DFT results

DFT (LDA) run on tetragonal Pd5Zn2 intermetallic (space group I4/mmm, no. 139), (001) facet finished: electron work function = 5.35 eV
HSE06, with r2SCAN's spin-orbit correction run on HfSnO4 (space group Pmmm) finished: calculated absorber energy bandgap (Eg) in the photodiode = 3.80 eV
DFT-r2SCAN run on tetragonal Cu6AgAu6 intermetallic (space group I4/mmm, no. 139) finished: current spin polarization (I_maj − I_min)/(I_maj + I_min) = 0.00 %, ωp,min over all directions = 7.34 eV, largest principal plasma frequency = 7.93 eV, ρλ product = 9.3 10⁻¹⁶ Ω m², minimum ρλ over the transport axes = 8.5 10⁻¹⁶ Ω m², product of bulk resistivity and mean free path along the least favourable axis = 11.6 10⁻¹⁶ Ω m²
r2SCAN+D4 run on rhombohedral Sb4Te3 (space group R-3m, no. 166) (remark: only rough, in a semimetal) finished: median-to-maximum ratio of the plasma frequencies along the three principal axes = 1